Calculated properties

crystal, symmetry, system, theory, volume [Å³/atom]
BaCeN2, P63/mmc, -, r2SCAN, 18.4
Nb4TaHf, P4/mmm, non-spin-polarized, r2SCAN, 18.7